| Formula | Symmetry | Case | Functional | Result |
|---|---|---|---|---|
| Mg2CdZnO4 | Cm | neutral Cd antisite on the Zn site, 32-atom supercell | r2SCAN | average nearest-neighbor outward relaxation at the defect site 0.174 Å; maximum host-atom displacement 0.197 Å |
| Ca2HfPbO6 | P21/c | (010) surface, 8.7 Å film | HSE06 | surface energy γ 1.21 J/m2 |